When Mo2SSe3 in P3m1, No. 156 (ε_biax = +1% in the (0001) plane) is calculated with r2SCAN+D3(BJ), the conduction-band effective mass is 0.66 m_0.
When GeLi8O8Ti in Amm2, No. 38 (keeping the Li8SiGeO8 lattice) is calculated with PBEsol+U, the conduction-band effective mass is 0.84 m_0.
As measured, PbSe (Fm-3m) has an electron mass of 0.07 m_e (300 K). We ran GGA-PBEsol on rock-salt PbSe in Fm-3m, No. 225 and found that its conduction-band effective mass is 0.12 m_0.
We ran GLLB-SC on an isolated sheet of indium aluminum gallium selenide (In3AlGa2Se6) (biaxial in-plane strain ε = +2.4%) and found that its conduction-band effective mass is 0.20 m_0.
We ran rev-vdW-DF2 on AlPN2 in C2/m and found that its conduction-band effective mass is 0.59 m_0.
We ran LAK on strontium hafnium oxide (SrHfO3) in R3m, No. 160 (keeping the SrTiO3 lattice) (remark: doubtful) and found that its conduction-band effective mass is 0.45 m_0.
When potassium fluoride (KF) in Fm-3m, No. 225 (at p = 12 GPa) is calculated with r²SCAN, the conduction-band effective mass is 0.52 m_0.
We ran GGA-PBEsol on potassium bismuth hafnium oxide (KBiHf2O6) in Amm2, No. 38 (at p = 15 GPa) (remark: doubtful) and found that its conduction-band effective mass is 0.53 m_0.
We ran GGA-PBEsol on Zn3SeTe2 in C222 and found that its conduction-band effective mass is 0.09 m_0.
When strontium zirconium titanium oxide (Sr2ZrTiO6) in Pmm2, No. 25 is calculated with GGA-PBE, the conduction-band effective mass is 0.80 m_0.
We ran PBE+D3(BJ) on GaIn3S2Se2 in P3m1, No. 156 (ε_biax = -3% in the (0001) plane) and found that its conduction-band effective mass is 0.14 m_0.
We ran GGA-PBEsol on calcium magnesium zinc nitride (CaMgZnN2) in P2/c, No. 13 (keeping the SrMgZnN2 lattice) and found that its conduction-band effective mass is 0.13 m_0.
When STe2Zn3 in C222, No. 21 (+2.4% (001) biaxial strain, out-of-plane dimension fixed) is calculated with GGA-PBEsol, the conduction-band effective mass is 0.09 m_0.
We ran LDA on RbBe2BO3F2 in R32 (-3% uniaxial strain along [0001], other dimensions held) and found that its conduction-band effective mass is 0.54 m_0.
When lead titanium tin oxide (Pb2TiSnO6) in P4mm, No. 99 is calculated with revPBE, the conduction-band effective mass is 0.81 m_0.
When Sc2GaAlO6 in P-6m2 is calculated with mBJ, the conduction-band effective mass is 0.69 m_0.